amorphous oxide of Ga and Zn in the atomic ratio 5:1, O atom (bonded to 2 Ga and 1 Zn; to 3 Ga without the defect; 2.69 Å from the defect) at interstitial H (charge -1; as H on metal; nearest metals Ga at 1.6 Å, Ga at 2.7 Å, Ga at 3.2 Å, Ga at 3.2 Å and Zn at 3.4 Å) by r2SCAN meta-GGA (remark: not checked against measurements; a learned potential made the glass; usually not the lowest form at this charge; includes a lasting rearrangement of the glass; without the cell's charged background, about 0.2 eV higher per unit of positive charge; with the core hole its sign may differ) → initial-state ΔBE(O 1s) vs. the O mean in the defect-free film -0.75 eV, change in the atom's initial-state O 1s binding energy on introducing the defect -0.26 eV